Compound  Case  Functional  Remark  Result
diamond-cubic germanium  defect pair of an indium substitutional and a lattice vacancy, at the measured lattice, charge -2, spin 1/2, about C2h symmetry, nucleus: Ge with 4 Ge at 2.44 to 2.45 Å, 4.13 Å from the atom with the most spin, mean of 4 alike, the higher in isotropic coupling's size of 2 such  DD-PBE0 on HSE06 geometries  probably depends on the cell's size; sensitive to the k-mesh; the isotropic part lacks core polarization  ⁷³Ge isotropic HF parameter a -2.64 MHz; anisotropic ⁷³Ge hyperfine coupling constant b (A∥ = a + 2b) -0.90 MHz
migration of the N atom deeper into Ti at its (0001) surface  1.9 N atoms/nm², from its most stable site on the surface to that up to 2.15 Å deep  RPBE + harmonic transition-state theory on rescaled rev-vdW-DF2 geometries and vibrations  the same calculation in rev-vdW-DF2 missed its lab check; magnetic, but relaxed without spin  base-10 logarithm of the rate constant in s⁻¹ at 200 °C 5.5; base-10 logarithm of the rate constant in s⁻¹ at 300 °C 6.8; base-10 logarithm of the rate constant in s⁻¹ at 400 °C 7.7
Sc at the Σ13 symmetric tilt grain boundary of bcc Mo with boundary plane (510) and tilt axis [001]  substituting on the most compressed Mo site, one solute atom per 0.76 nm²  r²SCAN  this method missed its lab check  segregation energy relative to a substitutional site in bulk Mo (negative = favorable segregation) 0.38 eV
the gas-phase protolysis Nb(OH)2Cl3 + H2O → Nb(OH)3Cl2 + HCl  -  transition-state theory with Eckart tunneling on r²SCAN-D4//ωB97X-D3(BJ)  the same calculation in ωB97M-V missed its lab check on rates  log10 of the high-pressure-limit rate constant (cm³ molecule⁻¹ s⁻¹) at 100 °C -13.2; log10 of the high-pressure-limit rate constant (cm³ molecule⁻¹ s⁻¹) at 200 °C -13.1; log10 of the high-pressure-limit rate constant (cm³ molecule⁻¹ s⁻¹) at 300 °C -13.1; log10 of the high-pressure-limit rate constant (cm³ molecule⁻¹ s⁻¹) at 400 °C -13.0